Simulation summary

Re diffusion in bulk Ir
functional: DFT-PBEsol
remark: the same calculation in r2SCAN missed its lab check
E(substitutional Re) − E(most stable Re state there): 0.00 eV